Computed values

r2SCAN+rVV10 gives a free-standing Hf0.5Zr0.5O2 slab (parent phase: antipolar orthorhombic Pbca, orientation: (010), cation layers: 6) (indexing cell 10.0 × 5.2 × 5.1 Å, alternate-plane Hf/Zr order, substitution per face: 2 × (2 F for one O) per 51 Å²) (remark: not checked against measurements) a ⟨d_bond⟩ in cation layer 1 from the higher-E_vac face of 2.088 angstrom, a ⟨d_bond⟩ in cation layer 2 from the higher-E_vac face of 2.141 angstrom, a ⟨d_bond⟩ in cation layer 3 from the higher-E_vac face of 2.141 angstrom, a ⟨d_bond⟩ in cation layer 4 from the higher-E_vac face of 2.141 angstrom, a ⟨d_bond⟩ in cation layer 5 from the higher-E_vac face of 2.140 angstrom and a ⟨d_bond⟩ in cation layer 6 from the higher-E_vac face of 2.087 angstrom.